Calculated properties

Formula, Space group, System, Theory, Result
Sr2MnPt3Si4, C222, -, PBEsol, density of electronic states g(E) within roughly 0.4 eV on either side of the Fermi level 0.544 states/eV per atom; spin polarisation in the vicinity of the Fermi level -6.77 %; largest atomic spin magnetic moment 2.760 Bohr magnetons
ZrTi2Ni9, C2/m, "substitutional magnesium on the titanium site (MgTi), 1 in 6", r2SCAN+rVV10, density of electronic states g(E) within roughly 0.4 eV on either side of the Fermi level 0.723 states/eV per atom
Ti2Ir6B, Fm-3m, "neutral boron vacancy defect (VB), 36-atom cell", PBEsol, density of electronic states g(E) within roughly 0.4 eV on either side of the Fermi level 0.353 states/eV per atom
Sr2CoPdN, P4/mmm, "substitutional hafnium on the strontium site (HfSr), 1 in 12", mBEEF, density of electronic states g(E) within roughly 0.4 eV on either side of the Fermi level 0.460 states/eV per atom
CaNiN (calcium nickel nitride), P4_2/mmc, "substitutional palladium on the nickel site (PdNi), 25% Pd", TM, density of electronic states g(E) within roughly 0.4 eV on either side of the Fermi level 0.493 states/eV per atom
V5Se4, I4/m, -, HSE06, density of electronic states g(E) within roughly 0.4 eV on either side of the Fermi level 0.442 states/eV per atom
Sc4Sb2AsTe, P2/m, "substitutional titanium on the scandium site (TiSc) (next to 2 As, 3 Sb and 1 Te), 1 in 16", PBEsol, density of electronic states g(E) within roughly 0.4 eV on either side of the Fermi level 0.400 states/eV per atom; spin polarisation in the vicinity of the Fermi level 3.80 %; net μ_spin per cell 0.473 Bohr magnetons; largest atomic spin magnetic moment 0.328 Bohr magnetons
La3Ir7Pd2, C2/m, -, OFR2, density of electronic states g(E) within roughly 0.4 eV on either side of the Fermi level 0.832 states/eV per atom
GaGeSb, P-3m1, -, r2SCAN+SOC, density of electronic states g(E) within roughly 0.4 eV on either side of the Fermi level 0.067 states/eV per atom
Hf7TiC8, R-3m, "substitutional tungsten on the hafnium site (WHf) (site 2 of 4), 1 in 21", PBEsol, density of electronic states g(E) within roughly 0.4 eV on either side of the Fermi level 0.182 states/eV per atom
Ga2AlN2P, P3m1, "Sn substituting for Ga (next to 4 N), 1 in 8", r²SCAN, density of electronic states g(E) within roughly 0.4 eV on either side of the Fermi level 0.110 states/eV per atom
Zr2AlC, R-3m, -, PBEsol+SOC, density of electronic states g(E) within roughly 0.4 eV on either side of the Fermi level 0.423 states/eV per atom
Cu3SbSe4, P-43m, "substitutional phosphorus on the selenium site (PSe), 1 in 16", r²SCAN, density of electronic states g(E) within roughly 0.4 eV on either side of the Fermi level 0.424 states/eV per atom
LaYIn6, P4/mmm, "substitutional zinc on the indium site (ZnIn) (next to 8 In, 2 La and 2 Y), 1 in 24", PBEsol, density of electronic states g(E) within roughly 0.4 eV on either side of the Fermi level 0.458 states/eV per atom
RuPdPtO6, P312, -, r2SCAN+rVV10+SOC, density of electronic states g(E) within roughly 0.4 eV on either side of the Fermi level 0.333 states/eV per atom; largest atomic spin magnetic moment 1.436 Bohr magnetons; maximum magnitude of the site-projected orbital moment 0.072 Bohr magnetons; ΔH_mix relative to RuPd2O6 (P-31m) and RuPt2O6 (P-31m) -2.804 meV per atom
HfNbCoSi2, C2/m, -, r²SCAN, density of electronic states g(E) within roughly 0.4 eV on either side of the Fermi level 0.537 states/eV per atom
Y5Ge3, P6_3/mcm, "substitutional gold on the germanium site (AuGe), 1 in 12", r²SCAN, density of electronic states g(E) within roughly 0.4 eV on either side of the Fermi level 0.594 states/eV per atom
CaNb3O8, Cm, "neutral niobium self-interstitial (Nb_i), 36-atom cell", HSE06, density of electronic states g(E) within roughly 0.4 eV on either side of the Fermi level 0.258 states/eV per atom
Rh7In3, P-1, "neutral indium vacancy defect (VIn) (next to 12 Rh), 30-atom cell", SG4, density of electronic states g(E) within roughly 0.4 eV on either side of the Fermi level 1.218 states/eV per atom
IrCoPbO6, P312, -, HSE06, density of electronic states g(E) within roughly 0.4 eV on either side of the Fermi level 0.202 states/eV per atom
Sc4Ru3Pd, P4/mmm, -, PBEsol, density of electronic states g(E) within roughly 0.4 eV on either side of the Fermi level 0.590 states/eV per atom
HfTaB4, P6/mmm, "neutral tantalum on the hafnium site (TaHf), 54-atom cell", PBEsol, density of electronic states g(E) within roughly 0.4 eV on either side of the Fermi level 0.238 states/eV per atom
CaCoGa4, Cmcm, -, HSE06, density of electronic states g(E) within roughly 0.4 eV on either side of the Fermi level 0.375 states/eV per atom
Hf3TaSe8, P-3m1, "neutral selenium vacancy defect (VSe) (site 3 of 4), 36-atom cell", HSE06+D3(BJ), density of electronic states g(E) within roughly 0.4 eV on either side of the Fermi level 0.337 states/eV per atom